First-principles data

## AlTa2C in P63/mmc, #194, point defect Be_{i}
r2SCAN results
μ(Be): 0 μ_B
relaxation volume ΔV_rel: 4.1 Å3
nearest Be–Al separation: 2.19 Å
nearest Be–Ta separation: 2.76 Å